Simulation summary

Calculations on Nb on C's site in 4H-SiC [P63mc] (4H polytype, quasi-cubic (k) C site, charge +1, Nb relaxed off the site) with HSE06 (remark: from a small supercell, whose images affect the defect strongly) yield a 4th shortest Nb···Si contact distance among Si atoms adjacent to Nb or to its initial position of 2.65 Å and a radial force constant for the 4th shortest Nb–Si contact (counting Si atoms neighbouring Nb or its unrelaxed site) of 5.4 eV/Å².
Calculations on gaseous SnMe(NH2)⁺ (doublet, cation of: amido(methyl)tin) with ωB97X-D3(BJ) yield a Sn–C distance of 2.178 Å, a Sn–N distance of 1.945 Å and a C–Sn–N angle of 113 deg.
Calculations on the gas-phase reaction TaCl3 → TaCl2 + Cl with rev-vdW-DF2//PBE0-D3(BJ) (remark: a ground state's spin is unsure) yield an enthalpy change for the reaction at 298 K of 479.3 kJ mol⁻¹.
With B3LYP-D4/C-PCM, we obtain for aqueous Si(NH2)2-NH in the ring Si(NH2)2NH(SiH2NH)2 (before any attack on the bond shown by the dash) a Si–N distance to the leaving group of 1.729 Å.
Calculations on a polar o-phase (Pca21) Hf0.5Zr0.5O2 (011) film with 8 layers of metal ions and vacuum on both sides (polar axis c, Hf and Zr in alternate planes, with 3 × (O replaced by NH) on each face per 37 Å² cell) with r2SCAN+rVV10 (remark: not checked against measurements; it may have no barrier to the lower form; only metastable) yield a polar displacement at the film centre normalised to bulk, projected on the bulk polarisation direction of 38 %, a magnitude of the in-plane cation–anion polar displacement at the film center of 0.116 Å and a polar displacement of cations relative to anions at the film center, toward the positive surface of 0.044 Å.
Calculations on hydroxylated m-HfO2(001) (7.6 bridging OH/nm²) after adsorption of 0.9 HCl/nm² (1.05 nm² cell) with r2SCAN+rVV10 yield a mean net atomic charge (Bader) before modification, surface O that gains 1 added H neighbours of -1.28 e, a mean net atomic charge (Bader) after modification, surface O with 1 added H neighbours of -1.32 e, an average initial length of the O–Hf back bonds left unbroken by the modification, for surface O atoms that bond to 1 added H of 1.985 Å and an average backbond length to Hf after the modification for surface O bound to 1 of the added H (intact backbonds only) of 2.153 Å.
Calculations on near-interfacial V_O with a neighboring 2 O → 2 N substitution in the a-SiO2/a-InGaZnO4 stack (model 2) (1.2 Å into the amorphous InGaZnO4 from interface 1) with HSE06 (remark: one site in one model; a metastable level; the glass itself may hold the carrier; includes a wider rearrangement of the stack; this method missed its lab check) yield a (+2/+1) charge transition level above the VBM of amorphous InGaZnO4 of 0.23 eV.
With scalar-relativistic r2SCAN, we obtain for an isolated neutral S–Xe atom pair (lowest electronic state found) an E_HOMO at R = 2 Å of -5.48 eV, an E_HOMO at R = 2.2 Å of -5.56 eV, an E_HOMO at R = 2.4 Å of -5.63 eV, an E_HOMO at R = 2.6 Å of -5.82 eV, an E_HOMO at R = 2.8 Å of -5.92 eV and an E_HOMO at R = 3 Å of -6.04 eV.
With r2SCAN, we obtain for the Σ21 (111) twist grain boundary in rock-salt TiN a radius of the largest interstitial hole, to the nearest nucleus of 1.87 Å.
Calculations on polar orthorhombic (Pca21) HfO2 with Sr on 6.25% of the cation sites and compensating vacancies on 3.12% of the O sites ((001) film at 0% biaxial strain, one quasi-random Hf30Sr2O62 cell) with r2SCAN+rVV10 yield a CN_eff(Sr) of 6.1, an average length of bonds to Sr of 2.447 Å, a CN_eff(Hf) of 6.5, an average length of bonds to Hf of 2.124 Å, a CN_eff(O) of 3.3 and an average length of bonds to O of 2.127 Å.
With RPBE, we obtain for cubic Al2Pt [Fm-3m] (fluorite-type structure, in tension along [111], other stresses relaxed) (remark: past the first instability in r2SCAN) a tensile stress (true) at 32.5% extension of 15.3 GPa, a tensile stress (true) at 35% extension of 15.0 GPa and a tensile stress (true) at 37.5% extension of 13.9 GPa.
With scalar-relativistic PBE0, we obtain for an isolated neutral Sc–In atom pair (lowest electronic state found, relative to the separate atoms) (remark: not checked against measurements) a potential energy of interaction with the atoms 0.3 Å apart of 6926.8 eV, a potential energy of interaction with the atoms 0.35 Å apart of 4665.4 eV, a potential energy of interaction with the atoms 0.4 Å apart of 3271.4 eV, a potential energy of interaction with the atoms 0.45 Å apart of 2367.9 eV, a potential energy of interaction with the atoms 0.5 Å apart of 1763.6 eV and a potential energy of interaction with the atoms 0.6 Å apart of 1013.6 eV.
Calculations on the jump of one matrix silicon atom into an adjacent vacant silicon site in orthorhombic PdSi [Pnma] (3.61 Å jump with fractional vector 0.15, -0.5, -0.5) with r2SCAN + a wind-force scattering model (remark: this method missed its lab check; its sign is often wrong in transition metals) yield an electron-wind parameter K = ρZ_wind for I ∥ jump vector, counted negative when the wind drives the atom along the electron flow of -127 μΩ-cm, a wind effective valence–resistivity product K for current parallel to b (negative for momentum transfer that pushes the atom along the electron flow) of -272 μΩ-cm and a wind-force parameter K = Z*w ρ for c-axis current (negative when the electron wind pushes the atom along the electron flow) of -73 μΩ-cm.
With ωB97X-D3(BJ), we obtain for gaseous tfac (name: the neutral radical of the trifluoroacetylacetonato ligand) a highest Hirshfeld spin population among the oxygen atoms of 0.24, a CH group Hirshfeld spin population of 0.57 and an unpaired spin population on each fluorine from Hirshfeld analysis of 0.00.
Calculations on an isolated neutral B–Cr atom pair (lowest electronic state found, head-on collision, by centre-of-mass energy) with scalar-relativistic ωB97M-V (remark: not checked against measurements) yield a r_min(E = 1 eV) of 1.427 Å, a r_min(E = 3 eV) of 1.292 Å, a r_min(E = 10 eV) of 1.098 Å, a r_min(E = 30 eV) of 0.899 Å, a r_min(E = 100 eV) of 0.688 Å and a r_min(E = 300 eV) of 0.4977 Å.
With rev-vdW-DF2//r2SCAN+rVV10, we obtain for (diethylamino)trimethylsilane adsorbed on clean W(110) (1.13 nm² cell) (remark: this method missed its lab check on desorption) a molecular ΔE_ads (negative for binding) of -0.91 eV.